Simulation summary

| Compound | Symmetry | Method | Formation energy [eV/atom] |
|---|---|---|---|
| V5Cr2B12 | Immm, orthorhombic | DFT-r2SCAN | -0.71 |
| BaB3C2N | C2, monoclinic | DFT-r2SCAN | -0.65 |
| ZnPd2SiO5 | P2221, orthorhombic | DFT-r2SCAN | -1.59 |
| NiOsO4 | I41md, tetragonal | r2SCAN+U | -1.21 |
| AgFe2OF5 | Pmma, orthorhombic | r2SCAN+U | -2.13 |
| HfSbSiSe6 | P-1, triclinic | r2SCAN+rVV10 | -0.70 |
| BiMoSbSe5 | P-1 | r2SCAN+rVV10 | -0.47 |
| Ti3PtP2 | Pm | r2SCAN+rVV10 | -1.16 |
| Ti3S4F | P63/mmc, hexagonal | r2SCAN+rVV10 | -1.75 |
| CoBTe3 | C2/m, monoclinic | r2SCAN+rVV10 | -0.04 |
| Cs2ErInBr6 | Fm-3m, cubic | r2SCAN+rVV10 | -1.84 |
| Lu2NiGeF2 | P3m1, trigonal | DFT-HSE06 | -2.03 |
| FeScSe3 | C2/m | r2SCAN+rVV10 | -1.11 |
| VWN3 | Pca21 | r2SCAN+rVV10 | -0.81 |
| Be4CN | R-3m, rhombohedral | DFT-r2SCAN | -0.39 |
| TiAsO3 | C2 | r2SCAN+U+rVV10 | -2.39 |